r²SCAN+rVV10 gives the gold tin telluride AuSnTe in P213 a calculated energy band gap of 0.0 eV.
HSE gives RbHgCl2F in P21/m a calculated energy band gap of 3.8 eV.
r²SCAN gives the Zr-Ni-Ga compound Zr4NiGa in I422 a calculated energy band gap of 0.0 eV.
HSE gives the lithium niobium oxide LiNb8O14 in Pbam a calculated energy band gap of 0.1 eV.
r²SCAN gives KNb3O6(TeO3)2 in Pbcm a calculated energy band gap of 3.0 eV.
r²SCAN+rVV10 predicts that the rubidium silver plutonium telluride Rb2Ag2PuTe4 in C2/m has a calculated energy band gap of 0.1 eV.
HSE gives Ba3Pb(SO4)4 in Pm a calculated energy band gap of 6.6 eV.
r²SCAN gives the W-Fe-Ni compound WFe2Ni2 in C2/m a calculated energy band gap of 0.0 eV.
r²SCAN+rVV10 gives Ag4Sn3Te8 in R-3m a calculated energy band gap of 0.0 eV.
HSE gives PmO(OH) in P21/m (remark: 4f levels left out) a calculated energy band gap of 5.4 eV.
HSE gives the potassium iron oxide K2FeO3 in C2/c a calculated energy band gap of 2.2 eV.
r²SCAN predicts that Ti2SiAs3 in P-4m2 has a calculated energy band gap of 0.0 eV.
r²SCAN gives the Sr-Au-In compound Sr4Au9In13 in P-6m2 a calculated energy band gap of 0.0 eV.
HSE gives MgCdP2O7 in C2 a calculated energy band gap of 5.8 eV.
HSE predicts that Ag2SnGeS4 in Pmn21 has a calculated energy band gap of 2.2 eV.
HSE predicts that the actinium tungsten oxide AcWO4 in C2/c has a calculated energy band gap of 1.4 eV.